DFT results

[LAK + Landauer transport] substitutional Ti on the Ni site at the Σ7(321)[-111] symmetric tilt grain boundary in CsCl-type NiAl, solute coverage of 3.26 nm⁻² (remark: the same calculation in r2SCAN missed its lab check on pure metals' clean boundaries; may not be converged): change in specific resistance relative to the clean grain boundary = 0.289 fΩ m², RA = 1.08 fΩ m², R̄ = 53.0 %, conductance per area from the Landauer formula = 0.4904 ×10¹⁵ S/m²